Simulation summary

Sc-Rh-Pd-Ga compound Sc4RhPd2Ga (space group R-3m), silver at the palladium position, 1/8 substitution by SOGGA -> density of states within about 0.4 eV of the Fermi level 0.641 states/eV per atom
Sc2O2ClBr, Te substituting for Br in a sheet, 1 in 4 by r2SCAN meta-GGA (remark: doubtful) -> ionization energy 6.5 eV